Crystal & Space group & Case & Functional & Remark & Result \\
\hline
monoclinic gallium oxide & - & defect pair of an O-site vacancy and a Ca dopant on a Ga site, CN(O site) = 3 Ga at 1.91 Å on average, CN(Ga site) = 6 O at 2.00 Å on average, total moment 0 μ_B in the +1 charge state and 1 μ_B in the 0 charge state & DD-r²SCAN & one charge is never the lowest (negative U); one vibration describes it poorly; such values missed their lab check & electron–phonon coupling strength (Huang–Rhys factor) in charge state +1, from the geometry of charge state 0 100; effective phonon frequency ħΩ for charge state +1 in the +1/0 configuration coordinate diagram 19 meV; effective phonon frequency ħΩ for charge state 0 in the +1/0 configuration coordinate diagram 24 meV \\
gallium phosphide & - & P-site vacancy, net spin moment: 1 μB for charge 0, 0 μB for charge -1 & DD-r²SCAN & one charge is never the lowest (negative U); one vibration describes it poorly; such values missed their lab check & electron–phonon coupling strength (Huang–Rhys factor) in charge state 0, from the geometry of charge state -1 52; effective phonon frequency ħΩ for charge state 0 in the 0/-1 configuration coordinate diagram 10 meV; electron–phonon coupling strength (Huang–Rhys factor) in charge state -1, from the geometry of charge state 0 51; effective phonon frequency ħΩ for charge state -1 in the 0/-1 configuration coordinate diagram 16 meV; PL band width W(0 K) for electron capture by the 0 state 0.15 eV; full width at half maximum of the emission band at 0 K for hole capture at charge -1 0.14 eV \\
aluminum nitride & - & defect pair of interstitial H and a Ca dopant on an Al site, N↑ − N↓ equivalent to 0 μB at q = 0 and 1 μB at q = -1, higher-lying local minimum at q = -1 & HISS & one charge is never the lowest (negative U); one vibration describes it poorly; such values missed their lab check & electron–phonon coupling strength (Huang–Rhys factor) in charge state 0, from the geometry of charge state -1 24; effective phonon frequency ħΩ for charge state 0 in the 0/-1 configuration coordinate diagram 163 meV; effective phonon frequency ħΩ for charge state -1 in the 0/-1 configuration coordinate diagram 77 meV; full width at half maximum of the emission band at 0 K for hole capture at charge -1 1.18 eV \\
monoclinic hafnium oxide & #14 & defect pair of interstitial H and a Sn dopant on a Hf site, N↑ − N↓ equivalent to 1 μB at q = 0 and 0 μB at q = -1, higher-lying local minimum at q = 0 & DFT-HSE06 & one charge is never the lowest (negative U); it has rearranged away from the named sites; one vibration describes it poorly; such values missed their lab check & electron–phonon coupling strength (Huang–Rhys factor) in charge state 0, from the geometry of charge state -1 48; effective phonon frequency ħΩ for charge state 0 in the 0/-1 configuration coordinate diagram 29 meV; electron–phonon coupling strength (Huang–Rhys factor) in charge state -1, from the geometry of charge state 0 46; effective phonon frequency ħΩ for charge state -1 in the 0/-1 configuration coordinate diagram 39 meV; PL band width W(0 K) for electron capture by the 0 state 0.57 eV \\
h-BN & P63/mmc & B on N's site, net spin 1 μB at charge -1 and 0 μB at charge -2 & DFT-r2SCAN & one vibration describes it poorly; such values missed their lab check & electron–phonon coupling strength (Huang–Rhys factor) in charge state -1, from the geometry of charge state -2 27; effective phonon frequency ħΩ for charge state -1 in the -1/-2 configuration coordinate diagram 38 meV; electron–phonon coupling strength (Huang–Rhys factor) in charge state -2, from the geometry of charge state -1 13; effective phonon frequency ħΩ for charge state -2 in the -1/-2 configuration coordinate diagram 58 meV; full width at half maximum of the emission band at 0 K for hole capture at charge -2 0.53 eV \\